Q: What does DFT-r2SCAN give for a neutral vacant N site (next to 1 Ga, 4 Sc and 1 Y) in ordered YSc2.5Ga0.5N4 [C222] (32-atom simulation cell)?
A: The computed maximum gap around the Fermi energy is 0.449 eV and the computed energy separation between the highest filled and lowest empty states is 0.000 eV.

Task: estimate the DFT-PBEsol result for Ir at the Sr position (4-fold site) in SrHfO3 (strontium hafnate) [Cmcm] (1 in every 8 substituted) (remark: doubtful: two programs disagree under PBEsol).
Answer: maximum local spin moment 1.889 μB